At the r²SCAN + SOC level, electrons in TeSe3O9 (space group Cc) shows a thermopower at 300 K for a doping level of 1e+18 cm⁻³ of -623 μV/K, a thermopower at 300 K for a doping level of 1e+19 cm⁻³ of -425 μV/K, a thermopower at 300 K for a doping level of 1e+20 cm⁻³ of -232 μV/K and a thermopower at 300 K for a doping level of 1e+21 cm⁻³ of -64 μV/K.

At the r²SCAN + SOC level, electron transport in Au₂O₃ (space group #43) (remark: The undoped crystal's own electrons and holes change the coefficient by 10 μV/K or more up to 10¹⁸ per cm³ at 900 K, and the second set's often at heavier doping and lower temperature too. Those values hang on the gap, and on giving electrons and holes the same relaxation time. r2SCAN usually makes a gap too narrow. HSE06 gives these bands a gap of 2.47 eV) shows a thermopower at 300 K for a doping level of 1e+18 cm⁻³ of -567 μV/K, a thermopower at 300 K for a doping level of 1e+19 cm⁻³ of -370 μV/K, a thermopower at 300 K for a doping level of 1e+20 cm⁻³ of -191 μV/K and a thermopower at 300 K for a doping level of 1e+21 cm⁻³ of -69 μV/K.